With mBJ, we obtain for tetragonal Al2 Hf1 O6 Pb1 [P4/mmm] (6 GPa) a hole eff. mass (directional harmonic avg.) of 0.526 mₑ.

With GGA-PBEsol, we obtain for orthorhombic Cs1 Ga1 O1 Te1 [Pmm2] a mass density of 4.992 g/cm^3, an average distance from each atom to its closest neighbor of 2.374 angstrom, a lattice constant a of 3.302 angstrom, a unit cell dimension b of 4.997 angstrom, a lattice parameter c of 6.981 angstrom and an average nearest-neighbor distance at the 2-coordinate Te site of 2.752 angstrom.

Calculations on tetragonal lithium gallium oxide [P4mm] with r2SCAN+rVV10 yield a mass density of 3.494 g/cm^3, an average distance from each atom to its closest neighbor of 1.882 angstrom, a lattice constant a of 3.762 angstrom, a lattice parameter c of 3.650 angstrom and an average nearest-neighbor distance at the 4-coordinate Li site of 1.883 angstrom. Experimentally, LiGaO2 (orthorhombic, point group mm2, Pna21) has a density of 4.187 g/cm³ (single crystal).

With GGA-PBEsol, we obtain for rhombohedral Pb2 Rh3 S2 [R-3m] (+2% (0001) biaxial strain) an ε_⊥ (normal to the (0001) plane) of -1.508 %.

With EAM (force field), we obtain for tetragonal Al4 Ni1 Pt1 [I422] (remark: without LO-TO splitting) a top zone-centre optical mode of 284 cm⁻¹.

With GGA-PBE, we obtain for monoclinic Al1 N5 Nb4 [C2/m] (-2% (100) biaxial strain) (remark: doubtful) an E_strain of 9.440 meV per atom.

With GGA-PBE, we obtain for cubic Ag1 Al1 Ru1 W1 [F-43m] a mass density of 11.27 g/cm^3, an average distance from each atom to its closest neighbor of 2.718 angstrom, a lattice constant a of 6.277 angstrom and an average nearest-neighbor distance at the 8-coordinate W site of 2.718 angstrom.

With AM05, we obtain for trigonal In2 N1 P1 [P3m1] (1 GPa) a theoretical energy gap of 0.00 eV.

With PBEsol+D3(BJ), we obtain for a nanosheet of Ca2 O1 Se6 Sn1 (remark: doubtful: it includes the strain energy of another functional's geometry) an enthalpy of formation of -0.53 eV/atom.

Calculations on tetragonal Al2 Co1 Mo1 [P4/mmm] with r²SCAN yield a DOS within ~0.2 eV of E_F of 0.556 states/eV per atom and an average electron speed at the Fermi level of 4.299 10⁵ m/s.

Calculations on monoclinic Mo1 Si8 W3 [P2/m] (-1.2% (010) biaxial strain) with GGA-PBEsol yield a DOS within ~0.4 eV of E_F of 0.111 states/eV per atom, an E_strain of 7.341 meV per atom and a direction-averaged in-plane stress σ_ip (positive for tension) of -7.567 GPa.

With DFT-LDA, we obtain for hexagonal Se4 V1 W1 [P-6m2] a theoretical energy gap of 0.00 eV.